Compound; Space group; Case; Method; Result
TaNbMo; I4mm; on the lattice of TaWMo; DFT-PBEsol; "product of resistivity and electron mean free path in the ab plane 5.362 10⁻¹⁶ Ω m²; ρλ along the c-axis 7.701 10⁻¹⁶ Ω m²"
Ba2N; R-3m, No. 166; (0001) biaxial strain, ε = +2.4%; DFT-r2SCAN; "product of resistivity and electron mean free path in the ab plane 29.68 10⁻¹⁶ Ω m²; ρλ along the c-axis 686.0 10⁻¹⁶ Ω m²; energy difference ΔE with respect to the unstrained lattice 7.788 meV atom⁻¹; average in-plane stress (tensile positive) 1.490 GPa"
gamma-TiAl; P4/mmm, No. 123; -; DFT-PBEsol; "product of resistivity and electron mean free path in the ab plane 7.920 10⁻¹⁶ Ω m²; ρλ along the c-axis 10.45 10⁻¹⁶ Ω m²"
NiAgIr2; P4/mmm, No. 123; -; DFT-PBEsol; "product of resistivity and electron mean free path in the ab plane 5.061 10⁻¹⁶ Ω m²; ρλ along the c-axis 5.792 10⁻¹⁶ Ω m²; Poisson's ratio ν_H in the Hill approximation 0.336; longitudinal wave velocity of the polycrystalline aggregate 4.838 km s⁻¹; S-wave velocity of the polycrystalline material 2.402 km s⁻¹; Θ_D (elastic) 334.7 K"